Calculated properties

Formula; System; Method; Remark; Result
thermal ALD of CuAl2 on Al/Cu-terminated θ-CuAl2(101) from Cu(acac)2, then AlH3(N(CH3)3); doses: 10 Pa for 2 s then 100 Pa for 10 s, with 5 s purges, acac: acetylacetonate; a mean-field microkinetic model on rev-vdW-DF2 (worse than guessing on published processes); "this model missed its lab check; growth from the precursor alone may be false; the precursor already loosens a ligand as it lands; the model has no sink for the precursor's carbon, so any that stays limits growth; saturation is unsure, as dense layers rebuild the surface; the cycles deposit an excess of the co-reactant's metal, off the film's composition, with solid Al2O3 favoured; the co-reactant alone keeps depositing its own metal"; "net number of Al atoms deposited per unit area per cycle at 300 °C 780000 atoms/nm²; net number of Cu atoms deposited per unit area per cycle at 300 °C 1.2 atoms/nm²; net number of Al atoms deposited per unit area per cycle at 400 °C 5.8e+06 atoms/nm²; net number of Cu atoms deposited per unit area per cycle at 400 °C 1.2 atoms/nm²"
thermal ALD of RuAl on Al/Ru-terminated RuAl(110) from Ru(chd)(CO)3, then Al(C2H5)3; doses: 10 Pa for 2 s then 100 Pa for 10 s, with 5 s purges, chd: 1,3-cyclohexadiene; a mean-field microkinetic model on RPBE//rev-vdW-DF2 (worse than guessing on published processes); "this model missed its lab check; growth from the precursor alone may be false; the model has no sink for the precursor's carbon, so any that stays limits growth; no growth of RuAl, with solid C favoured; that may be false, as this functional puts deposition too far uphill; not yet steady"; "net number of Al atoms deposited per unit area per cycle at 200 °C 0.059 atoms/nm²; net number of Ru atoms deposited per unit area per cycle at 200 °C 0.029 atoms/nm²"
thermal ALD of Ni2Al3 from cyclopentadienyl nickel nitrosyl with subsequent AlH(CH3)2 doses, on the (10-11) face of Ni2Al3 terminated by Al; doses: 10 Pa for 2 s then 100 Pa for 10 s, with 5 s purges; a mean-field microkinetic model on r2SCAN+rVV10//rev-vdW-DF2 (worse than guessing on published processes); "this model missed its lab check; growth from the precursor alone may be false; the model has no sink for the precursor's carbon, so any that stays limits growth; the cycles deposit an excess of the co-reactant's metal, with solid C favoured; the co-reactant alone keeps depositing its own metal; not yet steady"; "net number of Al atoms deposited per unit area per cycle at 300 °C 3.0 atoms/nm²; net number of Ni atoms deposited per unit area per cycle at 300 °C 0.00 atoms/nm²; net number of Al atoms deposited per unit area per cycle at 400 °C 97 atoms/nm²; net number of Ni atoms deposited per unit area per cycle at 400 °C 0.00 atoms/nm²"